First-principles data

ThPtAl4 (Cmcm) by r2SCAN meta-GGA => shear modulus 67 GPa, Young's modulus 166 GPa
Ag24Mg7SnF48 (P-1) by r2SCAN meta-GGA => shear modulus 15 GPa, Young's modulus 41 GPa